Simulation summary

| Compound | Space group | Case | Theory | Remark | Result |
|---|---|---|---|---|---|
| trigonal Ge2Si | P31m | neutral Ge monovacancy (V(Ge)) (next to 4 Ge), 36-atom supercell | B3PW91 | - | maximum spin magnetic moment on a single atom 0.000 Bohr magnetons |
| RbKPtTe2 | Imm2 | (100) surface, 8.0 Å film | sX-LDA | - | E_vac − EF 3.64 eV |
| orthorhombic Pd3Pt4(010) slab | Immm | 9.8-Å-thick slab | LDA | doubtful: it includes the strain energy of another functional's geometry | specific surface energy 2.48 J m-2 |
| Mn4Fe2PtNi3 | P4mm | (110) surface, 6.0 Å film | HSE06 | - | calculated band-gap energy 0.00 eV |
| orthorhombic Ag2MgSe4Te(110) slab | Imma | 11.1-Å-thick slab | HSE06 | - | calculated band-gap energy 0.00 eV |
| epsilon-FeSi-type NiSi | - | substitutional Bi on the Si site (Bi(Si)), 1 of 16 replaced | r²SCAN | - | substitution energy 3.19 eV |
| Pt3In7 | Im-3m | Cu substituting for In (4-fold site), 1 in 28 | r²SCAN+SOC | - | density of states N(E) averaged over approximately EF ± 0.4 eV 0.283 states/eV per atom |
| tetragonal Fe3Hf4Mn(110) slab | P4/mmm | 11.0-Å-thick slab | BEEF-vdW | - | magnetic moment per atom 0.32 μB/atom |